[HSE06] Tl2BaTe2 [R-3m]: theoretical direct band gap = 2.16 eV, theoretical Eg (with SOC) = 1.62 eV
[r2SCAN+rVV10] LiCuIn2S4 [I-4]: theoretical direct band gap = 1.16 eV
[PBE0] tetragonal WLa2O6 [I-42m]: theoretical direct band gap = 6.59 eV, calculated density = 6.20 g/cm^3, ΔE vs. competing phases = 95 meV atom⁻¹
[HSE06] glaserite-type thallous molybdate [P-3m1]: theoretical direct band gap = 4.25 eV